r²SCAN-D4//ωB97X-D3(BJ) predicts that the gas-phase ion-pair formation e⁻ + Rh(EtCp)(cod) → Rh(cod)⁺ + EtCp⁻ + e⁻ (cod: 1,5-cyclooctadiene) (remark: not checked against measurements) has a 0 K thermochemical threshold energy of 8.20 eV.

PBE0-D3(BJ)//ωB97X-D3(BJ) predicts that the gas-phase dissociative ionization e⁻ + i-C3F7I → i-C3F7⁺ + I + 2 e⁻ (parent molecule: heptafluoro-2-iodopropane) has a 0 K thermochemical threshold energy of 12.06 eV.

B2GP-PLYP-D3(BJ)//ωB97X-D3(BJ) gives the gas-phase dissociative ionization e⁻ + Nb(OMe)3 → Nb(OMe)2⁺ + OCH3 + 2 e⁻ (remark: not checked against measurements) a 0 K thermochemical threshold energy of 10.87 eV.

ωB97M-V//ωB97X-D3(BJ) gives the gas-phase dissociative ionization e⁻ + Si(O)H → SiO + H⁺ + 2 e⁻ (remark: not checked against measurements) a 0 K thermochemical threshold energy of 14.27 eV.

ωB97M-V//ωB97X-D3(BJ) predicts that the gas-phase ion-pair formation e⁻ + Co(CO)2(NO)(OH2) → Co(CO)(NO)(OH2)⁻ (as loosely held pieces) + CO⁺ + e⁻ (remark: not checked against measurements; spin-contaminated) has a 0 K thermochemical threshold energy of 14.09 eV.

r²SCAN-D4//ωB97X-D3(BJ) gives the gas-phase ion-pair formation e⁻ + BCl(PH3) → B(PH3)⁺ + Cl⁻ + e⁻ (remark: not checked against measurements; a ground state's spin is unsure; the neutral has a lower form) a 0 K thermochemical threshold energy of 8.21 eV.

r²SCAN-D4//ωB97X-D3(BJ) gives the gas-phase dissociative electron attachment e⁻ + AlMe(NH2)2 → AlMe(NH2) + NH2⁻ (remark: not checked against measurements) a 0 K thermochemical threshold energy of 3.82 eV.

ωB97M-V//ωB97X-D3(BJ) gives the gas-phase dissociative ionization e⁻ + SiMe(OEt)3 → SiMe(OEt)2 + OEt⁺ (rearranged) + 2 e⁻ (remark: not checked against measurements) a 0 K thermochemical threshold energy of 11.54 eV.

r²SCAN-D4//ωB97X-D3(BJ) predicts that the gas-phase dissociative electron attachment e⁻ + SiI(NMe2)2 → SiI(NMe2)⁻ + NMe2 (remark: not checked against measurements) has a 0 K thermochemical threshold energy of 1.22 eV.

ωB97M-V//ωB97X-D3(BJ) predicts that the gas-phase dissociative electron attachment e⁻ + GeCl → Ge + Cl⁻ (remark: not checked against measurements; an atom's spin-orbit lowering may be too small) has a 0 K thermochemical threshold energy of 0.48 eV.

ωB97M-V//ωB97X-D3(BJ) predicts that the gas-phase dissociative ionization e⁻ + SnEt3Cl → SnEt2Cl + C2H5⁺ + 2 e⁻ (remark: not checked against measurements) has a 0 K thermochemical threshold energy of 10.74 eV.

CCSD(T)//ωB97X-D3(BJ) predicts that the gas-phase electron-impact dissociative ionization e + POF$_{2}$ → PF$_{2}$⁺ + O + 2e (remark: not checked against measurements) has a 0 K thermochemical threshold energy of 13.92 eV.

ωB97M-V//ωB97X-D3(BJ) gives the gas-phase ion-pair formation e⁻ + ZnMe(OMe) → ZnMe⁺ + OCH3⁻ + e⁻ (remark: not checked against measurements) a 0 K thermochemical threshold energy of 9.46 eV.

PBE0-D3(BJ)//ωB97X-D3(BJ) predicts that the reaction Te(SH)$_{2}$(g) + e⁻ → Te(SH)⁺(g) + SH(g) + 2e⁻ (remark: not checked against measurements; a ground state's spin is unsure) has a 0 K thermochemical threshold energy of 10.72 eV.

r²SCAN-D4//ωB97X-D3(BJ) gives Cl⁺ fragment ion production via e⁻ + TaCl$_{4}$(OAc) → TaCl$_{3}$(OAc) + Cl⁺ + 2e⁻ in the gas phase (remark: not checked against measurements) a 0 K thermochemical threshold energy of 17.07 eV.

B2GP-PLYP-D3(BJ)//ωB97X-D3(BJ) predicts that the gas-phase dissociative ionization e⁻ + ZnMe(O2CH) → ZnMe⁺ + O2CH + 2 e⁻ (remark: not checked against measurements) has a 0 K thermochemical threshold energy of 11.99 eV.